r2SCAN+rVV10 run on glassy Si19In14As7Se60 (remark: a learned potential made the glass; this method failed its lab check; its conductivities tend to be low) finished: Allen-Feldman thermal conductivity at 300 K = 0.149 W/(m K), thermal diffusivity at 300 K = 0.117 mm²/s
r2SCAN+rVV10 run on glassy 57.6Ta2O5-30.5ZrO2-11.9Al2O3 (mol%) (remark: a learned potential made the glass; this method failed its lab check; its conductivities tend to be low) finished: Allen-Feldman thermal conductivity at 300 K = 0.739 W/(m K), thermal diffusivity at 300 K = 0.324 mm²/s
r2SCAN+rVV10 run on glassy As27Ge5Se68 (remark: a learned potential made the glass; this method failed its lab check; its conductivities tend to be low) finished: Allen-Feldman thermal conductivity at 300 K = 0.139 W/(m K), thermal diffusivity at 300 K = 0.105 mm²/s
r2SCAN+rVV10 run on glassy 71.1SnO2-11.1Ga2O3-17.8SiO2 (mol%) (remark: a learned potential made the glass; this method failed its lab check; its conductivities tend to be low) finished: Allen-Feldman thermal conductivity at 300 K = 0.735 W/(m K), thermal diffusivity at 300 K = 0.313 mm²/s
r2SCAN+rVV10 run on amorphous Ti74Hf19Ba7 oxide (remark: a learned potential made the glass; this method failed its lab check; its conductivities tend to be low) finished: Allen-Feldman thermal conductivity at 300 K = 0.965 W/(m K), thermal diffusivity at 300 K = 0.377 mm²/s
r2SCAN+rVV10 run on amorphous Sn65Ga35 oxide (remark: a learned potential made the glass; this method failed its lab check; its conductivities tend to be low) finished: Allen-Feldman thermal conductivity at 300 K = 0.836 W/(m K), thermal diffusivity at 300 K = 0.331 mm²/s
r2SCAN+rVV10 run on glassy C59H20Si11O10 (2.711 g/cc) (remark: a learned potential made the glass; the glass is under strong stress; this method failed its lab check; its conductivities tend to be low) finished: Allen-Feldman thermal conductivity at 300 K = 1.31 W/(m K), thermal diffusivity at 300 K = 0.629 mm²/s
r2SCAN+rVV10 run on glassy Si0.7Al0.3O1.463N0.258 (remark: a learned potential made the glass; this method failed its lab check; its conductivities tend to be low) finished: Allen-Feldman thermal conductivity at 300 K = 1.04 W/(m K), thermal diffusivity at 300 K = 0.536 mm²/s
r2SCAN+rVV10 run on glassy 46In2O3·54SnO2 (remark: a learned potential made the glass; this method failed its lab check; its conductivities tend to be low) finished: Allen-Feldman thermal conductivity at 300 K = 0.796 W/(m K), thermal diffusivity at 300 K = 0.323 mm²/s
r2SCAN+rVV10 run on amorphous Al74Y15Ti11 oxide (remark: a learned potential made the glass; this method failed its lab check; its conductivities tend to be low) finished: Allen-Feldman thermal conductivity at 300 K = 1.28 W/(m K), thermal diffusivity at 300 K = 0.513 mm²/s
r2SCAN+rVV10 run on glassy 37.9Al2O3-55.2HfO2-6.9SrO (mol%) (remark: a learned potential made the glass; this method failed its lab check; its conductivities tend to be low) finished: Allen-Feldman thermal conductivity at 300 K = 0.885 W/(m K), thermal diffusivity at 300 K = 0.360 mm²/s
r2SCAN+rVV10 run on glassy 69.5Al2O3-22SrO-8.5ZrO2 (mol%) (remark: a learned potential made the glass; this method failed its lab check; its conductivities tend to be low) finished: Allen-Feldman thermal conductivity at 300 K = 1.18 W/(m K), thermal diffusivity at 300 K = 0.504 mm²/s